Computed values

Crystal & Functional & Remark & Result \\
\hline
Ir adatom (single) on Ir(111), top layer Ir_3Pb in composition & r2SCAN+rVV10 & a lower site may have been missed; the adatom is metastable, as it's lower once it enters or rearranges the surface; the added element's arrangement is assumed & closest Ir separation at the energetically most favourable adsorption site 2.49 Å; adatom height at the lowest-energy site, relative to the outermost atom of the clean surface 0.94 Å; q_Bader at the most stable adsorption site -0.31 e; absolute Hirshfeld spin moment of the adatom at its most stable site 0.51 Bohr magnetons \\
a single Ir adatom on one layer of pseudomorphic Ir on Cu(111) & r2SCAN+rVV10 & the adatom is partly embedded, or the surface buckles under it; the added element's arrangement is assumed & closest Ir separation at the energetically most favourable adsorption site 2.47 Å; adatom height at the lowest-energy site, relative to the outermost atom of the clean surface 2.08 Å; q_Bader at the most stable adsorption site -0.03 e; absolute Hirshfeld spin moment of the adatom at its most stable site 0.00 Bohr magnetons \\
single Rh adatom on Ir_1ML/Rh(111) (pseudomorphic) & GGA-PBEsol & the added element's arrangement is assumed & shortest interatomic distance to Ir at the top of the lowest hopping barrier 2.41 Å; hTS of the easiest hop (zero at the clean surface's outermost atom) 1.96 Å; Bader charge at the saddle point of the lowest-barrier hop 0.10 e; abs(μ_spin) on the adatom (Hirshfeld, easiest-hop saddle) 0.00 Bohr magnetons \\
single Cu adatom on Mo(110) with Ir in a quarter of its top layer & r2SCAN+rVV10 & the added element's arrangement is assumed & closest Ir separation at the energetically most favourable adsorption site 2.45 Å; adatom height at the lowest-energy site, relative to the outermost atom of the clean surface 1.70 Å; q_Bader at the most stable adsorption site -0.15 e; absolute Hirshfeld spin moment of the adatom at its most stable site 0.00 Bohr magnetons \\
a single Mo adatom on W(110) with Ir in a quarter of its top layer & r2SCAN+rVV10 & the added element's arrangement is assumed & closest Ir separation at the energetically most favourable adsorption site 2.43 Å; adatom height at the lowest-energy site, relative to the outermost atom of the clean surface 1.59 Å; q_Bader at the most stable adsorption site 0.12 e; absolute Hirshfeld spin moment of the adatom at its most stable site 0.00 Bohr magnetons \\